First-principles data

formula; system; functional; oxygen-17 hyperfine interaction tensor eigenvalue closest to zero [MHz]; ¹⁷O HFC principal value A_ii (second largest in magnitude) [MHz]; ¹⁷O principal hyperfine coupling constant (largest in magnitude) [MHz]; core-polarization contribution to the ¹⁷O isotropic hyperfine coupling constant [MHz]
baddeleyite-type HfO2; complex of lanthanum substituting for hafnium and zirconium substituting for hafnium, charge +1, spin 1, about C1 symmetry, nucleus: O with 1 Zr at 2.05 Å, 1 Hf at 2.22 Å, 1 O at 2.29 Å and 1 La at 2.34 Å, with the most spin; HSE06 hybrid DFT; 7.66; 7.82; -111; 34.1
corundum (Al2O3); complex of lanthanum substituting for aluminum and an oxygen vacancy defect, charge -1, spin 1/2, about C1 symmetry, nucleus: O with 4 Al at 1.86 to 2.06 Å, 2.9 Å from the atom with the most spin; HSE06 hybrid DFT; -21.7; -22.1; -30.7; 1.61